gaseous SbO2F⁻ (doublet, anion of: fluorodioxoantimony) was studied in ωB97X-D3(BJ), where its Sb-O distance (center to ligand) equals 1.844 Å, its Sb-F distance equals 1.971 Å, its F-Sb-O angle equals 103 degrees and its O-Sb-O angle equals 120 degrees.
the first intermediate in the aqueous cleavage of the Sb-O bond of Sb(OH)2-OSb(OH)2 (a cluster model of the native oxide of a III-V compound of Sb) by F⁻ (3 further explicit waters, etchant at 1 mol/L, associative path; at this point: adduct) was studied in B3LYP-D4/C-PCM, where its Sb-O distance (bond to the leaving group) equals 2.007 Å, its Sb-F distance (new bond) equals 2.335 Å and its angle between the new bond and the bond to the leaving group equals 84 degrees.